* second transition state in the aqueous cleavage of the Si-Sb bond of SiF3-SbH2 (a cluster model of antimony-doped silicon) by HF2⁻, 3 further explicit waters, etchant at 1 mol/L, associative path; at this point: Si-F forms and H transfer: ωB97M-V/SMD//B3LYP-D4 Wiberg index of the scissile Si–Sb bond to the leaving group 0.84, partial charge on the central Si from IAO population analysis 1.69 e, IAO atomic charge on the departing Sb atom 0.01 e, Wiberg bond order (WBO) of the forming silicon–fluorine bond 0.15